Calculated properties

| Formula | System | Functional | Remark | Stable charge state q at EF = EV (amorphous InGaZnO4) [e] |
|---|---|---|---|---|
| an O vacancy with added N near the interface of amorphous Al2O3 on amorphous InGaZnO4 | 0.4 Å into the amorphous Al2O3 from interface 2 | HSE06 | one site in one model; shallow levels aren't counted; includes a wider rearrangement of the stack; a more oxidized form may be more stable | 5 |
| O vacancy with added NH near the interface of amorphous SiO2 on amorphous InGaZnO4 | in the amorphous InGaZnO4, 6.4 Å away from interface 1 | r²SCAN | one site in one model; shallow levels aren't counted; the passivant doesn't stay bonded at the defect; a nearby site is lower; a lower state of another sort isn't counted; includes a wider rearrangement of the stack; a more oxidized form may be more stable | 6 |